First-principles data

We ran r2SCAN+SOC on the (100) surface of Ag2CuSbSe4 (space group I-42m) (14.3 Å film) and found that its electron work function is 5.09 eV. We ran HISS+SOC on La<sub>2</sub>NiAgZn(0 1 0) (space group P2<sub>1</sub>/m) (d<sub>slab</sub> = 6.7 Å) and found that its electron work function is 3.10 eV. We ran r2SCAN on AuAg<sub>4</sub>(1 1 0) (space group I4/m) (d<sub>slab</sub> = 9.1 Å) and found that its electron work function is 4.17 eV. We ran SCAN+rVV10 on a Bi<sub>Pt</sub> center (site 3 of 3) in a sheet of Pt<sub>2</sub>S<sub>3</sub>Se (1 out of 12) and found that its electron work function is 5.32 eV. When Hf<sub>2</sub>Ni<sub>2</sub>GaBi(1 0 0) (space group I-42d) (d<sub>slab</sub> = 8.5 Å) is calculated with PBEsol, the electron work function is 4.05 eV. We ran PBEsol on a (11-20) film of MoRuGe (about 8 Å thick (on the ordered crystal's own axes), with Co for the outermost Ru) and found that its electron work function is 4.74 eV. We ran HSE06 on V<sub>3</sub>Al(1 1 0) (space group P4/mmm) (d<sub>slab</sub> = 10.8 Å) and found that its electron work function is 4.74 eV. We ran MS-PBEl on BaCa<sub>2</sub>Au<sub>2</sub>(1 0 0) (space group I4/mmm) (d<sub>slab</sub> = 9.6 Å) and found that its electron work function is 2.61 eV. We ran BLYP on a Cr<sub>Sn</sub> center in a sheet of WSnS<sub>4</sub> (1 out of 6) and found that its electron work function is 5.61 eV. When La<sub>6</sub>RuSn<sub>2</sub>(10-10) (space group P-62m) (d<sub>slab</sub> = 21.8 Å) is calculated with r2SCAN, the electron work function is 2.42 eV. When a film with its surfaces parallel to the (100) planes of Ca<sub>2</sub>Ir<sub>2</sub>In (film thickness ~10 Å, plane indexed on the ordered lattice, Sr replacing the outermost Ca atoms) is calculated with LDA, the electron work function is 1.92 eV. We ran HSE06 on Ru<sub>2</sub>CoCuAl<sub>2</sub>(1 0 1) (space group P4/mmm) (d<sub>slab</sub> = 8.3 Å) and found that its electron work function is 4.21 eV. When LaCu<sub>2</sub>P<sub>2</sub>(11-20) (space group P-3m1) (d<sub>slab</sub> = 7.9 Å) is calculated with HSE06, the electron work function is 4.04 eV. We ran HSE06 on AgInSn<sub>3</sub>(0 0 1) (space group C2/m) (d<sub>slab</sub> = 11.6 Å) and found that its electron work function is 4.05 eV. When MnHfSb<sub>2</sub>(10-10) (space group P-3m1) (d<sub>slab</sub> = 10.3 Å) is calculated with HSE06, the electron work function is 4.81 eV. We ran r2SCAN on MoNiCu<sub>2</sub>(1 1 0) (space group P4mm) (d<sub>slab</sub> = 7.3 Å) and found that its electron work function is 4.41 eV. When LaPd<sub>2</sub>Ga(10-10) (space group P6<sub>3</sub>/mmc) (d<sub>slab</sub> = 11.4 Å) is calculated with vdW-DF3-opt1, the electron work function is 3.67 eV. We ran HSE06 on IrNiSn<sub>4</sub>(1 0 1) (space group P4/mmm) (d<sub>slab</sub> = 14.5 Å) and found that its electron work function is 4.33 eV. We ran HSEsol+SOC on TaCu<sub>2</sub>Zn<sub>3</sub>(1 1 0) (space group P4/mmm) (d<sub>slab</sub> = 6.0 Å) and found that its electron work function is 4.47 eV. We ran rev-vdW-DF2 on RhPd<sub>4</sub>(10-11) (space group R-3m) (d<sub>slab</sub> = 9.4 Å) and found that its electron work function is 5.07 eV. We ran PBEsol on a (110) film of MgY2Au (about 8 Å thick, with Pd for the outermost Au) and found that its electron work function is 3.40 eV. We ran LDA on ScPt<sub>3</sub>Al<sub>2</sub>(10-10) (space group P6<sub>3</sub>/mmc) (d<sub>slab</sub> = 7.4 Å) and found that its electron work function is 4.50 eV. When Nb<sub>5</sub>Pd<sub>4</sub>As<sub>4</sub>(1 1 0) (space group I4/m) (d<sub>slab</sub> = 7.4 Å) is calculated with vdW-DF2, the electron work function is 4.60 eV. When a film with its surfaces parallel to the (110) planes of FeCo<sub>5</sub>Al<sub>4</sub> (≈8 Å thick, Al → Ga substitution at the outermost Al sites) is calculated with PBEsol, the electron work function is 4.96 eV. When the (100) surface of V2Ni3 (space group Cmcm) (19.0 Å film) is calculated with HSEsol (remark: doubtful), the electron work function is 4.21 eV. When a film with its surfaces parallel to the (100) planes of HfTiV<sub>2</sub>O<sub>8</sub> (thickness ≈ 10 Å, indices referred to the ordered cell) is calculated with r2SCAN, the electron work function is 6.34 eV. We ran optPBE-vdW on Sc<sub>3</sub>As<sub>2</sub>S(10-10) (space group P-3m1) (d<sub>slab</sub> = 16.3 Å) and found that its electron work function is 4.10 eV. When LaPtGeSi(1 1 0) (space group P2<sub>1</sub>/m) (d<sub>slab</sub> = 9.0 Å) is calculated with r2SCAN+D3(BJ)-ATM+SOC, the electron work function is 3.57 eV. We ran r2SCAN on Zr<sub>2</sub>BTe(11-20) (space group P6<sub>3</sub>/mmc) (d<sub>slab</sub> = 5.4 Å) and found that its electron work function is 3.83 eV. We ran r2SCAN on MoNiAs(10-10) (space group P-62m) (d<sub>slab</sub> = 15.5 Å) and found that its electron work function is 4.24 eV. We ran HSE06 on RuNi<sub>2</sub>Cu(11-20) (space group R3m) (d<sub>slab</sub> = 3.8 Å) and found that its electron work function is 4.13 eV. When LiYbPb(11-20) (space group P-6m2) (d<sub>slab</sub> = 9.7 Å) is calculated with PBEsol, the electron work function is 3.51 eV.